## bixbyite yttrium(III) oxide, pair made of a missing O atom and Hf incorporated on the Y sublattice, charge 0, spin 1/2, on the Y site with 6 O at a mean 2.28 Å, about C1 symmetry, nucleus: Y with 5 O at 2.27 to 2.34 Å, 3.92 Å from the atom with the most spin
HSE06 hybrid DFT results
remark: hardly checked against measurements for such a metal; the orbital term is left out, and may be large; the isotropic part lacks core polarization
smallest-magnitude principal value of the ⁸⁹Y hyperfine tensor: -60.0 MHz
⁸⁹Y HFC principal value (middle in magnitude): -61.3 MHz
yttrium-89 principal hyperfine coupling of greatest magnitude: -69.8 MHz